Computed values

Compound & Space group & System & Theory & Remark & Result \\
\hline
MoN & P6$_3$/mmc, no. 194 & neutral v$_{Mo}$ defect (site 2 of 2), in the nitrogen-rich limit, using a cell of 32 atoms & PBE & doubtful & defect formation energy -0.92 eV \\
ZnAsS & Pnma, no. 62 & (010) surface, d$_{slab}$ = 5.5 Å & r²SCAN & - & average nearest-neighbor distance 2.334 angstrom; extent of the slab's atomic coordinates along the surface normal 4.106 angstrom; separation of the closest pair of atoms 2.282 angstrom \\